DFT results

1. La5Si2Te2 (Cmce): r2SCAN+rVV10 computed energy gap including spin-orbit interaction 0.00 eV
2. Bi4Hg2YbEu (I4mm): r2SCAN+rVV10 computed energy gap including spin-orbit interaction 0.00 eV
3. Al5W2 (P4/mbm): r2SCAN computed energy gap including spin-orbit interaction 0.00 eV
4. YRuSb (Pnma): r2SCAN computed energy gap including spin-orbit interaction 0.00 eV
5. Sn8AgPd2 (C2/m): r2SCAN computed energy gap including spin-orbit interaction 0.00 eV
6. Pt6HfSc5 (Immm): r2SCAN computed energy gap including spin-orbit interaction 0.00 eV
7. IrZr6Se2 (P-62m): r2SCAN computed energy gap including spin-orbit interaction 0.00 eV
8. Y4Te3Se (Cmmm): HSE06 computed energy gap including spin-orbit interaction 0.00 eV
9. CaBa2SbO6 (R-3): r2SCAN computed energy gap including spin-orbit interaction 0.00 eV
10. La6CaTe8 (Fm-3m): HSE06 computed energy gap including spin-orbit interaction 0.00 eV
11. SnZnPt (Pnma): r2SCAN computed energy gap including spin-orbit interaction 0.00 eV
12. Ca12Bi4PN3 (Im-3m): r2SCAN+rVV10 computed energy gap including spin-orbit interaction 0.30 eV
13. Ba3CaSb2 (Immm): r2SCAN+rVV10 computed energy gap including spin-orbit interaction 0.00 eV
14. InSb2Te4 (Cmcm): r2SCAN+rVV10 computed energy gap including spin-orbit interaction 0.00 eV
15. Y6Te2S (C2/m): r2SCAN+rVV10 computed energy gap including spin-orbit interaction 0.00 eV
16. La4Sr3Te8 (C2/m): HSE06 computed energy gap including spin-orbit interaction 0.00 eV